[r2SCAN + spin-orbit coupling] TaZn2LaBa2O8 (space group P4/mmm) (remark: The undoped crystal's own electrons and holes change the coefficient by 10 μV/K or more up to 10¹⁸ per cm³ at 300 K, up to 10¹⁹ at 600 K and up to 10²⁰ at 900 K, and the second set's often at heavier doping and lower temperature too. Those values, of which some even have their sign reversed, hang on the gap, and on giving electrons and holes the same relaxation time. r2SCAN usually makes a gap too narrow. HSE06 gives these bands a gap of 1.27 eV): undoped carriers of each sign (300 K) = 2.7e+17 per cm³, undoped carriers of each sign (600 K) = 6.9e+18 per cm³, undoped carriers of each sign (900 K) = 2.4e+19 per cm³
[r2SCAN + spin-orbit coupling] InCuSeS (space group Cc) (remark: The undoped crystal's own electrons and holes change the coefficient by 10 μV/K or more up to 10¹⁸ per cm³ at 300 K, up to 10¹⁹ at 600 K and up to 10²⁰ at 900 K, and the second set's often at heavier doping and lower temperature too. Those values, of which some even have their sign reversed, hang on the gap, and on giving electrons and holes the same relaxation time. r2SCAN usually makes a gap too narrow. HSE06 gives these bands a gap of 1.00 eV): undoped carriers of each sign (300 K) = 4.2e+16 per cm³, undoped carriers of each sign (600 K) = 1.5e+18 per cm³, undoped carriers of each sign (900 K) = 6.7e+18 per cm³
[HSE06 + spin-orbit coupling] geversite (platinum diantimonide): undoped carriers of each sign (300 K) = 1.9e+18 per cm³, undoped carriers of each sign (600 K) = 1.9e+19 per cm³, undoped carriers of each sign (900 K) = 5.9e+19 per cm³
[HSE06 + spin-orbit coupling] ZrInCuS3 (space group Cmcm): undoped carriers of each sign (600 K) = 1.8e+15 per cm³, undoped carriers of each sign (900 K) = 1.4e+17 per cm³
[HSE06 + spin-orbit coupling] Sb2SeS2 (space group Pnma): undoped carriers of each sign (600 K) = 3.4e+16 per cm³, undoped carriers of each sign (900 K) = 8.6e+17 per cm³
[HSE06 + spin-orbit coupling] WC-type zirconium monotelluride: undoped carriers of each sign (300 K) = 1e+20 per cm³, undoped carriers of each sign (600 K) = 1.5e+20 per cm³, undoped carriers of each sign (900 K) = 2.3e+20 per cm³
[HSE] terbium antimonide (space group Fm-3m): undoped carriers of each sign (300 K) = 4.2e+20 per cm³, undoped carriers of each sign (600 K) = 4.3e+20 per cm³, undoped carriers of each sign (900 K) = 4.6e+20 per cm³
[HSE] RbNdTe2 (space group R-3m): undoped carriers of each sign (900 K) = 8.8e+14 per cm³
[r2SCAN + spin-orbit coupling] cerium(IV) silicate (space group I41/amd): undoped carriers of each sign (900 K) = 9e+16 per cm³
[HSE06 + spin-orbit coupling] SnCuSbSe3 (space group P21/m): undoped carriers of each sign (300 K) = 8.2e+13 per cm³, undoped carriers of each sign (600 K) = 1.7e+17 per cm³, undoped carriers of each sign (900 K) = 2.9e+18 per cm³
[r2SCAN + spin-orbit coupling] V2Ba3Se8 (space group R-3m) (remark: The undoped crystal's own electrons and holes change the coefficient by 10 μV/K or more up to 10¹⁸ per cm³ at 900 K, and the second set's often at heavier doping and lower temperature too. Those values hang on the gap, and on giving electrons and holes the same relaxation time. r2SCAN usually makes a gap too narrow. HSE06 gives these bands a gap of 1.50 eV): undoped carriers of each sign (600 K) = 2.5e+16 per cm³, undoped carriers of each sign (900 K) = 1.1e+18 per cm³
[HSE06 + spin-orbit coupling] ThAgPO (space group P4/nmm): undoped carriers of each sign (300 K) = 9.5e+15 per cm³, undoped carriers of each sign (600 K) = 5.3e+17 per cm³, undoped carriers of each sign (900 K) = 2.8e+18 per cm³
[HSE06 + spin-orbit coupling] ordered GeTe0.5Se0.5 (space group R3m): undoped carriers of each sign (300 K) = 4.5e+16 per cm³, undoped carriers of each sign (600 K) = 2.3e+18 per cm³, undoped carriers of each sign (900 K) = 1.1e+19 per cm³
[r2SCAN + spin-orbit coupling] germanium (space group P43212) (remark: The undoped crystal's own electrons and holes change the coefficient by 10 μV/K or more up to 10¹⁸ per cm³ at 600 K and up to 10¹⁹ at 900 K, and the second set's often at heavier doping and lower temperature too. Those values hang on the gap, and on giving electrons and holes the same relaxation time. r2SCAN usually makes a gap too narrow. HSE06 gives these bands a gap of 0.93 eV): undoped carriers of each sign (600 K) = 5.2e+16 per cm³, undoped carriers of each sign (900 K) = 1.2e+18 per cm³
[r2SCAN + spin-orbit coupling] Ga4Cr (space group Im-3m) (remark: The undoped crystal's own electrons and holes change the coefficient by 10 μV/K or more up to 10²¹ per cm³ at 300 K, up to 10²¹ at 600 K and up to 10²¹ at 900 K, and the second set's often at heavier doping and lower temperature too. Those values hang on the overlap, and on giving electrons and holes the same relaxation time. HSE06 gives these bands no gap): undoped carriers of each sign (300 K) = 2.3e+20 per cm³, undoped carriers of each sign (600 K) = 2.7e+20 per cm³, undoped carriers of each sign (900 K) = 3.3e+20 per cm³
[HSE06 + spin-orbit coupling] PtZrSi (space group Pnma): undoped carriers of each sign (300 K) = 1.1e+20 per cm³, undoped carriers of each sign (600 K) = 1.7e+20 per cm³, undoped carriers of each sign (900 K) = 2.7e+20 per cm³
[r2SCAN + spin-orbit coupling] NbAu3Te2Se2 (space group Cmm2) (remark: The undoped crystal's own electrons and holes change the coefficient by 10 μV/K or more up to 10¹⁸ per cm³ at 900 K, and the second set's often at heavier doping and lower temperature too. Those values hang on the gap, and on giving electrons and holes the same relaxation time. r2SCAN usually makes a gap too narrow. HSE06 gives these bands a gap of 1.46 eV): undoped carriers of each sign (600 K) = 2.3e+15 per cm³, undoped carriers of each sign (900 K) = 1.9e+17 per cm³
[r2SCAN + spin-orbit coupling] beta-tungsten diphosphide (remark: The undoped crystal's own electrons and holes change the coefficient by 10 μV/K or more up to 10²¹ per cm³ at 300 K, up to 10²¹ at 600 K and up to 10²¹ at 900 K, and the second set's often at heavier doping and lower temperature too. Those values hang on the overlap, and on giving electrons and holes the same relaxation time. r2SCAN can close a real gap. HSE06 gives these bands no gap): undoped carriers of each sign (300 K) = 1.4e+21 per cm³, undoped carriers of each sign (600 K) = 1.4e+21 per cm³, undoped carriers of each sign (900 K) = 1.5e+21 per cm³
[HSE06 + spin-orbit coupling] ordered WSe1.5S0.5 (space group P-6m2): undoped carriers of each sign (600 K) = 3.3e+16 per cm³, undoped carriers of each sign (900 K) = 6.9e+17 per cm³
[r2SCAN + spin-orbit coupling] AuO (space group C2/c) (remark: The undoped crystal's own electrons and holes change the coefficient by 10 μV/K or more up to 10²⁰ per cm³ at 300 K, up to 10²¹ at 600 K and up to 10²¹ at 900 K, and the second set's often at heavier doping and lower temperature too. Those values, of which some even have their sign reversed, hang on the overlap, and on giving electrons and holes the same relaxation time. r2SCAN can close a real gap. HSE06 gives these bands a gap of 0.08 eV): undoped carriers of each sign (300 K) = 4.4e+20 per cm³, undoped carriers of each sign (600 K) = 5.8e+20 per cm³, undoped carriers of each sign (900 K) = 7.6e+20 per cm³
[r2SCAN + spin-orbit coupling] Al2CTe (space group I-42d) (remark: The undoped crystal's own electrons and holes change the coefficient by 10 μV/K or more up to 10¹⁸ per cm³ at 900 K, and the second set's often at heavier doping and lower temperature too. Those values hang on the gap, and on giving electrons and holes the same relaxation time. r2SCAN usually makes a gap too narrow. HSE06 gives these bands a gap of 1.26 eV): undoped carriers of each sign (600 K) = 3.6e+15 per cm³, undoped carriers of each sign (900 K) = 1.8e+17 per cm³
[HSE06 + spin-orbit coupling] BeHg3Te4 (space group P-43m): undoped carriers of each sign (600 K) = 2e+16 per cm³, undoped carriers of each sign (900 K) = 3.1e+17 per cm³
[r2SCAN + spin-orbit coupling] AuAgO2 (space group P21/c) (remark: The undoped crystal's own electrons and holes change the coefficient by 10 μV/K or more up to 10¹⁹ per cm³ at 900 K, and the second set's often at heavier doping and lower temperature too. Those values, of which some even have their sign reversed, hang on the gap, and on giving electrons and holes the same relaxation time. r2SCAN usually makes a gap too narrow. HSE06 gives these bands a gap of 1.85 eV): undoped carriers of each sign (600 K) = 5.2e+16 per cm³, undoped carriers of each sign (900 K) = 1.6e+18 per cm³
[HSE06 + spin-orbit coupling] Be2CaAs2 (space group P-3m1): undoped carriers of each sign (600 K) = 8.9e+14 per cm³, undoped carriers of each sign (900 K) = 7e+16 per cm³
[r2SCAN + spin-orbit coupling] Sn2TeS6 (space group P-31m) (remark: The undoped crystal's own electrons and holes change the coefficient by 10 μV/K or more up to 10¹⁸ per cm³ at 900 K, and the second set's often at heavier doping and lower temperature too. Those values hang on the gap, and on giving electrons and holes the same relaxation time. r2SCAN usually makes a gap too narrow. HSE06 gives these bands a gap of 1.36 eV): undoped carriers of each sign (600 K) = 1.2e+16 per cm³, undoped carriers of each sign (900 K) = 5.5e+17 per cm³
[r2SCAN + spin-orbit coupling] cubic NiP2 (space group Pa-3) (remark: The undoped crystal's own electrons and holes change the coefficient by 10 μV/K or more up to 10²⁰ per cm³ at 300 K, up to 10²⁰ at 600 K and up to 10²¹ at 900 K, and the second set's often at heavier doping and lower temperature too. Those values hang on the overlap, and on giving electrons and holes the same relaxation time. r2SCAN can close a real gap. HSE06 gives these bands no gap): undoped carriers of each sign (300 K) = 7.9e+19 per cm³, undoped carriers of each sign (600 K) = 1.7e+20 per cm³, undoped carriers of each sign (900 K) = 3e+20 per cm³
[r2SCAN + spin-orbit coupling] Ca3BN3 (space group P4/mmm) (remark: The undoped crystal's own electrons and holes change the coefficient by 10 μV/K or more up to 10¹⁸ per cm³ at 900 K, and the second set's often at heavier doping and lower temperature too. Those values hang on the gap, and on giving electrons and holes the same relaxation time. r2SCAN usually makes a gap too narrow. HSE06 gives these bands a gap of 1.32 eV): undoped carriers of each sign (600 K) = 1.5e+16 per cm³, undoped carriers of each sign (900 K) = 4.7e+17 per cm³
[r2SCAN + spin-orbit coupling] tungsten trioxide (space group Pbcm): undoped carriers of each sign (900 K) = 3.6e+15 per cm³
[HSE06 + spin-orbit coupling] ordered Hg0.5Zn0.5Te (space group Cm): undoped carriers of each sign (600 K) = 5.1e+15 per cm³, undoped carriers of each sign (900 K) = 1.1e+17 per cm³
[HSE06 + spin-orbit coupling] perovskite BaZrS3 (space group Pnma): undoped carriers of each sign (900 K) = 3.5e+15 per cm³
[r2SCAN + spin-orbit coupling] InZn2CuSe4 (space group I-42m) (remark: The undoped crystal's own electrons and holes change the coefficient by 10 μV/K or more up to 10¹⁸ per cm³ at 600 K and up to 10¹⁹ at 900 K, and the second set's often at heavier doping and lower temperature too. Those values, of which some even have their sign reversed, hang on the gap, and on giving electrons and holes the same relaxation time. r2SCAN usually makes a gap too narrow. HSE06 gives these bands a gap of 1.37 eV): undoped carriers of each sign (600 K) = 2.9e+16 per cm³, undoped carriers of each sign (900 K) = 5.4e+17 per cm³
[HSE06 + spin-orbit coupling] K2P3 (space group Fmmm): undoped carriers of each sign (600 K) = 2.6e+14 per cm³, undoped carriers of each sign (900 K) = 4.2e+16 per cm³